Calculated properties

compound & space group & system & theory & remark & result & experiment \\
\hline
chalcopyrite MgSnAs2 & I-42d & As vacancy & r²SCAN+rVV10 with HSE06 band edges & - & emission width at 300 K (hole capture at charge -1) 0.26 eV & - \\
SiC & - & migration of the N_C–V_C pair, 3C, 1+ charge state & CCSD(T) embedded in RPA+ & The region's orbitals weren't clearly set apart from the rest in both structures, so the two regions may not be alike; this method missed its lab check & migration barrier (in all three dimensions) 4.00 eV & - \\
Y2SrSi3O10 & P-1 & Sr-on-Y antisite (Sr_Y), lattice site 2i, frac. coords [0.36, 0.75, 0.99] & HSE06 & further charges may be stable & transition level above valence band (+1/0) 0.68 eV; transition level below conduction band (+1/0) 6.13 eV; transition level above valence band (0/-1) 0.75 eV; transition level below conduction band (0/-1) 6.06 eV & - \\
TmCaLiF6 & P42nm & - & r²SCAN & - & energy of formation -4.05 eV per atom & - \\
(010)-oriented monoclinic Gd2O3 surface & C2/m & Gd2O3-terminated, with Gd2O3 beneath, from the bulk band edges & r²SCAN & - & electron affinity 0.73 eV & Gd2O3 (Ia-3): electron affinity = 2.5 eV \\
TiZrO4 & P2/c & O self-interstitial (O_i), in the growth limit that most favours this defect & r²SCAN with HSE06 band edges & further charges may be stable & formation energy with Fermi level in mid gap 2.87 eV & - \\
ZnTa2O6 & Pbcn & (010) surface, ending in 2 O over Ta & r²SCAN & - & filled surface states above valence top 0.31 eV; empty surface states below conduction bottom 0.10 eV; tensile surface stress averaged over directions 2.2 N/m & - \\
(001)-oriented ramsdellite TiO2 surface & - & O-terminated, with O and Ti beneath & r²SCAN & - & surface energy 0.59 J/m² & TiO2 (rutile, P42/mnm): mean surface energy = 2.2 J/m² (surface enthalpy) \\
SbAsO4 & P21/m & (001) surface, ending in Sb over 2 O & r²SCAN+rVV10 & - & cleavage energy 32.7 meV/Å²; tensile surface stress averaged over directions 0.0 N/m & - \\
(100)-oriented SnIr2U2 surface & P4/mbm & Sn-terminated, with Ir beneath & r²SCAN & - & work function 4.27 eV & - \\
(111)-oriented IrInBa2O6 surface & Fm-3m & BaO3-terminated, with Ir beneath & r²SCAN & - & work function 4.22 eV & - \\
ZrHf7O16 & P1 & Zr vacancy (V_Zr) & r²SCAN with HSE06 band edges & - & zero phonon line (electron capture at charge -3) 4.06 eV; relaxation energy (electron capture at charge -3) 1.56 eV; mean phonon energy (electron capture at charge -3) 55 meV; lower bound on the Huang Rhys factor (electron capture at charge -3) 28.6; classical barrier to nonradiative capture (electron capture at charge -3) 1.00 eV; emission peak if radiative (electron capture at charge -3) 2.50 eV & - \\
GaAgSiS4 & I-4 & H interstitial (H_i) & HSE06 & - & transition level above valence band (+1/-1) 2.27 eV; transition level below conduction band (+1/-1) 1.28 eV & - \\
Nb7TaLi8O24 & R3 & Li-on-Nb antisite (Li_Nb), position 3a, x/a = 0, y/b = 0, z/c = 0.28 & HSE06 & further charges may be stable & transition level above valence band (+1/0) 1.85 eV; transition level below conduction band (+1/0) 3.28 eV & - \\
(001)-oriented Ni5La2C3 surface & P4/mbm & terminated by a half-occupied layer of La2Ni, with Ni4C3 beneath & r²SCAN & - & surface energy 1.58 J/m² & - \\
antifluorite Mg2Si & - & N-on-Si substitution (N_Si) & DD-RSH-CAM & - & transition level above valence band (+1/0) 0.43 eV; transition level below conduction band (+1/0) 0.11 eV & - \\